{"compound": "bare monoclinic HfO2(001)", "system": "Cl atom (in Cl3Si; bonded to Si, and to Hf of the surface) of reacted SiCl4 (split into Cl3Si (on Hf and O) and Cl (on Hf)), coverage 0.95 per nm²", "method": "PBEsol ΔSCF on r²SCAN+rVV10 geometries", "remark": "its lab check passed, but had no case like this; the surface is metastable, as it has a lower form; includes a rearrangement of the slab; other products may be lower", "Cl 2p3/2 BE (vs. E_vac of the adsorbate-free surface, one-point calibration to experiment) [eV]": 205.96}
{"compound": "pristine α-Al2O3(0001)", "system": "Cl atom (bonded to P; one of 3 alike) of intact adsorbed PCl3, adsorbed at a surface density of 0.73 × 10¹⁴ per cm²", "method": "HSE06 ΔSCF on r²SCAN+rVV10 geometries", "remark": "its lab check passed, but had no case like this; at best metastable, as a reacted form is lower; less sure, as electrons probably drifted into a level that the hole pulls down", "Cl 2p3/2 BE (vs. E_vac of the adsorbate-free surface, one-point calibration to experiment) [eV]": 206.38}
{"compound": "bare Ir(111) slab", "system": "Cl atom (in Cl3W; bonded to W, and to Ir of the surface; one of 2 alike) of the adsorbed product of the step WCl4* → WCl3* + Cl* (earlier: WCl5 dissociates at its bond to Cl), adsorbed at a surface density of 0.98 × 10¹⁴ per cm²", "method": "PBEsol ΔSCF on r²SCAN+rVV10 geometries", "remark": "its lab check passed, but had no case like this; the product may have lower forms", "binding energy of the Cl 2p3/2 photoemission line (zero at the Fermi level, calibrated using one measured line) [eV]": 198.85}
{"compound": "clean InP(110)", "system": "Cl atom (in ClH2Si; bonded to Si) of reacted SiH2Cl2 (split into ClH2Si (on P) and Cl (on In)), adsorbed at a surface density of 0.68 × 10¹⁴ per cm²", "method": "r²SCAN ΔSCF on r²SCAN+rVV10 geometries", "remark": "its lab check passed, but had no case like this; other products may be lower", "Cl 2p3/2 BE (vs. E_vac of the adsorbate-free surface, one-point calibration to experiment) [eV]": 204.91}
{"compound": "silanol-terminated SiO2 (α-cristobalite, (101) face) with 4.9 single ≡Si–OH sites per nm²", "system": "Cl atom (bonded to Al; accepting 2 H bonds from O) of intact adsorbed [AlMe2Cl]2, adsorbed at a surface density of 0.61 × 10¹⁴ per cm²", "method": "HSE06 ΔSCF on r²SCAN+rVV10 geometries", "remark": "its lab check passed, but had no case like this; partly dissociated, with a bond stretched by over 18%", "Cl 2p3/2 BE (vs. E_vac of the adsorbate-free surface, one-point calibration to experiment) [eV]": 204.72}
{"compound": "fluorinated β-Ga2O3(010), with 2.9 terminal F and 8.7 bridging F per nm²", "system": "Cl atom (in Cl3Hf; bonded to Hf, and to Ga of the surface) of reacted HfCl4 (split into Cl3Hf (on F and Ga) and Cl (on Ga)), coverage 0.73 per nm²", "method": "PBEsol ΔSCF on r²SCAN+rVV10 geometries", "remark": "its lab check passed, but had no case like this; the surface is metastable, as it has a lower form; other products may be lower", "Cl 2p3/2 BE (vs. E_vac of the adsorbate-free surface, one-point calibration to experiment) [eV]": 205.79}
{"compound": "(110) surface of tungsten with a 2×1 superstructure of oxygen in threefold hollows at half-monolayer coverage", "system": "Cl atom (in ClMoO2; bonded to Mo) of the adsorbed product of the step MoO2Cl2 → MoO2Cl* + Cl*, adsorbed at a surface density of 0.88 × 10¹⁴ per cm²", "method": "RPBE ΔSCF on r²SCAN+rVV10 geometries", "remark": "its lab check passed, but had no case like this; the product may have lower forms", "binding energy of the Cl 2p3/2 photoemission line (zero at the Fermi level, calibrated using one measured line) [eV]": 198.23}
{"compound": "fluorinated w-ZnO(10-10), 11.9 F nm⁻²", "system": "Cl atom (bonded to 2 Zn of the surface) of reacted AlMe2Cl (split into C2H6Al (on F, O and Zn) and Cl (on Zn)), adsorbed at a surface density of 0.75 × 10¹⁴ per cm²", "method": "PBEsol ΔSCF on r²SCAN+rVV10 geometries", "remark": "its lab check passed, but had no case like this; the surface is metastable, as it has a lower form; other products may be lower", "Cl 2p3/2 BE (vs. E_vac of the adsorbate-free surface, one-point calibration to experiment) [eV]": 205.43}
{"compound": "Cl/Ge(100)-(2×1) (1 ML, one Cl per dimer atom)", "system": "surface Cl atom (bonded to Hf of the adsorbate; 0.1 Å above the adsorbate-free surface's top heavy atom) beside reacted Hf(NMe2)4 (turned into C8H24ClHfN4 (with Cl from the slab, on Ge)), adsorbed at a surface density of 0.78 × 10¹⁴ per cm²", "method": "HSE06 ΔSCF on r²SCAN+rVV10 geometries", "remark": "its lab check passed, but had no case like this; other products may be lower", "Cl 2p3/2 BE (vs. E_vac of the adsorbate-free surface, one-point calibration to experiment) [eV]": 203.50}
{"compound": "AlN(0001) with 3/4 ML of F (1 ML = one per top-layer Al atom)", "system": "Cl atom (bonded to Al, and to Al of the surface; Cl-Al 2.56 Å, Cl-surface Al 2.21 Å) of intact adsorbed AlCl3, adsorbed at a surface density of 1.00 × 10¹⁴ per cm²", "method": "PBEsol ΔSCF on r²SCAN+rVV10 geometries", "remark": "its lab check passed, but had no case like this; the slab has an unscreened polarization field; partly dissociated, with a bond stretched by over 18%; the slab's own field lowers the top's lines by roughly 0.55 eV against the substrate's; at best metastable, as a reacted form is lower; a bond of the surface opens", "Cl 2p3/2 BE (vs. E_vac of the adsorbate-free surface, one-point calibration to experiment) [eV]": 205.30}
{"compound": "beta-Si3N4 (0001) (clean surface)", "system": "Cl atom (bonded to Si; Cl-Si 2.20 Å) of intact adsorbed Si2Cl6, adsorbed at a surface density of 0.67 × 10¹⁴ per cm²", "method": "r²SCAN ΔSCF on r²SCAN+rVV10 geometries", "remark": "its lab check passed, but had no case like this; the surface is metastable, as it has a lower form; partly dissociated, with a bond stretched by over 18%; at best metastable, as a reacted form is lower", "Cl 2p3/2 BE (vs. E_vac of the adsorbate-free surface, one-point calibration to experiment) [eV]": 203.65}
{"compound": "bare Pd(111)", "system": "Cl atom (bonded to Hf, and to Pd of the surface; one of 3 alike) of intact adsorbed HfCl4, coverage 0.95 per nm²", "method": "PBEsol ΔSCF on r²SCAN+rVV10 geometries", "remark": "its lab check passed, but had no case like this", "binding energy of the Cl 2p3/2 photoemission line (zero at the Fermi level, calibrated using one measured line) [eV]": 198.30}
{"compound": "bare zinc-blende ZnS(110)", "system": "Cl atom (bonded to Hf, and to Zn of the surface; one of 2 alike) of intact adsorbed HfCl4, adsorbed at a surface density of 0.82 × 10¹⁴ per cm²", "method": "r²SCAN ΔSCF on r²SCAN+rVV10 geometries", "remark": "its lab check passed, but had no case like this", "Cl 2p3/2 BE (vs. E_vac of the adsorbate-free surface, one-point calibration to experiment) [eV]": 204.36}
{"compound": "bare Si0.5Ge0.5(100), with buckled dimers (p(2×2))", "system": "Cl atom (in Cl3Ti; bonded to Ti, and to Si of the surface; one of 2 alike) of reacted TiCl4 (split into Cl3Ti (on Ge and Si) and Cl (on Si)), coverage 0.82 per nm²", "method": "HSE06 ΔSCF on r²SCAN+rVV10 geometries", "remark": "its lab check passed, but had no case like this; one random arrangement of the alloy; other products may be lower", "Cl 2p3/2 BE (vs. E_vac of the adsorbate-free surface, one-point calibration to experiment) [eV]": 204.60}
{"compound": "bare Cu(111)", "system": "Cl atom (bonded to 3 Cu of the surface; one of 3 alike) of reacted BiCl3 (split into Bi (on Cu) and 3 × Cl (on Cu)), coverage 1.14 per nm²", "method": "RPBE ΔSCF on r²SCAN+rVV10 geometries", "remark": "its lab check passed, but had no case like this; other products may be lower", "binding energy of the Cl 2p3/2 photoemission line (zero at the Fermi level, calibrated using one measured line) [eV]": 198.39}
{"compound": "bare anatase-phase TiO2 (101) substrate", "system": "Cl atom (bonded to Hf, and to Ti of the surface; one of 3 alike) of intact adsorbed HfCl4, adsorbed at a surface density of 0.86 × 10¹⁴ per cm²", "method": "PBEsol ΔSCF on r²SCAN+rVV10 geometries", "remark": "its lab check passed, but had no case like this", "Cl 2p3/2 BE (vs. E_vac of the adsorbate-free surface, one-point calibration to experiment) [eV]": 203.86}
{"compound": "bare, unpassivated (-111) surface of the monoclinic polymorph of ZrO2", "system": "Cl atom (bonded to B, and to Zr of the surface; one of 2 alike) of intact adsorbed BCl3, adsorbed at a surface density of 0.75 × 10¹⁴ per cm²", "method": "PBEsol ΔSCF on r²SCAN+rVV10 geometries", "remark": "its lab check passed, but had no case like this", "Cl 2p3/2 BE (vs. E_vac of the adsorbate-free surface, one-point calibration to experiment) [eV]": 204.02}